First-principles data

compound  system  theory  remark  result
a-SiO2 slab with 4.1 surface OH per nm²  inhibitor layer of CF3COOH (bound by CF3COOH + OH* → C2O2F3* + H2O), 1.45 nm² of surface per supercell  rev-vdW-DF2//r²SCAN+rVV10  r2SCAN+rVV10 missed its lab check on layers' densities and losses; one patch of a glass that a learned potential made; the slab has a lower form  mean reaction energy of the molecules added between 0 and 0.7 per nm² -0.05 eV; mean reaction energy of the molecules added between 0.7 and 1.4 per nm² 0.30 eV; mean reaction energy of the molecules added between 1.4 and 2.1 per nm² 0.20 eV; mean reaction energy of the molecules added between 2.1 and 2.8 per nm² 0.12 eV; mean reaction energy of the molecules added between 2.8 and 3.4 per nm² 0.35 eV; mean reaction energy of the molecules added between 3.4 and 4.1 per nm² 0.90 eV
a-Al2O3 slab with 7.2 surface OH per nm²  inhibitor layer of HCOOH (bound by HCOOH + OH* → CHO2* + H2O), 1.11 nm² of surface per supercell  optB88-vdW//r²SCAN+rVV10  r2SCAN+rVV10 missed its lab check on layers' densities and losses; one patch of a glass that a learned potential made; sensitive to the site; the slab has a lower form  mean reaction energy of the molecules added between 0 and 0.9 per nm² -0.66 eV; mean reaction energy of the molecules added between 0.9 and 1.8 per nm² -0.73 eV; mean reaction energy of the molecules added between 1.8 and 2.7 per nm² -0.11 eV; mean reaction energy of the molecules added between 2.7 and 3.6 per nm² -0.37 eV; mean reaction energy of the molecules added between 3.6 and 4.5 per nm² -0.02 eV; mean reaction energy of the molecules added between 4.5 and 5.4 per nm² 0.45 eV
bare Cu(111)  inhibitor layer of 1,2,4-triazole (bound by triazole → C2H2N3* + ½ H2), 1.48 nm² cell  rev-vdW-DF2//r²SCAN+rVV10  r2SCAN+rVV10 missed its lab check on layers' densities and losses  mean reaction energy of the molecules added between 4 and 4.7 per nm² -0.67 eV; mean reaction energy of the molecules added between 4.7 and 5.4 per nm² -0.12 eV; mean reaction energy of the molecules added between 5.4 and 6.1 per nm² 0.37 eV
bare rutile TiO2(110)  ordered monolayer of the thiol C12H26S (R-SH → RS* + H*, R = dodecyl, H* on a surface anion)  rev-vdW-DF2  not checked against measurements; sensitive to the slab's thickness; a small difference, which magnifies errors; at one density or more, not every molecule is bonded to the surface; at one density or more, protons moved, so the layer isn't quite the equation's product  grafting energy per additional molecule between grafting densities of 3.49 and 5.23 nm⁻² (negative = favourable) -1.1 eV